Computed values

Task: estimate the r2SCAN+rVV10 result for the 121Sb Mössbauer spectrum of Cd2SbBr (space group I-42d).
Answer: δ_IS (Sb, rel. to InSb) 1.03 mm/s, Sb Mössbauer quadrupole coupling constant e²qQ 0.07 mm/s, Sb-site V_zz -0.17 ×10²¹ V/m² and EFG asymmetry parameter η at the Sb site 0.00

Q: What does r2SCAN+rVV10 give for K6I5Br (space group C2/m)?
A: The average volume per atom is 41.6 Å³ per atom.

Q: What does DFT (r2SCAN) give for AlInAg₆Ba₂ (space group C2/m)?
A: The CIE L* is 84, the CIELAB a* is -4, the CIELAB yellow-blue coordinate b* is 9 and the C*_ab is 10.

Task: estimate the DFT (r2SCAN) result for Sn₃IrY₄ (space group Pmm2).
Answer: ε″ (interband, 0.5 eV) 66, ε″ (interband, 0.75 eV) 46, ε″ (interband, 1 eV) 22, ε″ (interband, 1.25 eV) 19, ε″ (interband, 1.5 eV) 21 and ε″ (interband, 2 eV) 12

Task: estimate the r2SCAN+rVV10 shifted to the HSE06 gap result for CdCaCs₂I₆ (space group P3̄m1).
Answer: refractive index n (λ → ∞) 1.95, high-frequency relative permittivity 3.81, optical constant n at 589 nm 2.02, birefringence in the long-wavelength limit 0.017, double refraction for 589 nm light 0.029 and Abbe no. 19

Task: estimate the DFT (r2SCAN) result for HfInCuS₄ (space group Imma).
Answer: 3d orbital population per Cu atom (occupied states) 9.7, Cu 3d-band center vs. VBM (occupied states) -1.42 eV, 5s orbital population per In atom (occupied states) 0.9, In 5s-band center vs. VBM (occupied states) -6.78 eV, 5p orbital population per In atom (occupied states) 1.5 and 5d orbital population per Hf atom (occupied states) 2.5

Task: estimate the r2SCAN+U result for CaMnO₃ (calcium manganite) (space group R3̄).
Answer: 3d orbital population per Mn atom (occupied states) 4.8, Mn 3d-band center vs. VBM (occupied states) -3.39 eV, 2p orbital population per O atom (occupied states) 5.1 and O 2p-band center vs. VBM (occupied states) -2.17 eV

Task: estimate the DFT (r2SCAN) result for Ir₄Dy₅Si₁₀ (space group P4/mbm).
Answer: ⟨V_Bader⟩(Dy) 15.6 Å3, ⟨V_Bader⟩(Ir) 23.6 Å3 and ⟨V_Bader⟩(Si) 16.5 Å3